Calculated properties

formula  space group  method  remark  ΔE_mix vs. P1 InGa2Al3As6 and P1 InGa2Al3P6 [meV/atom]
Al3Ga2InAs4P2  P1  HSEsol  doubtful: it includes the strain energy of another functional's geometry  8.410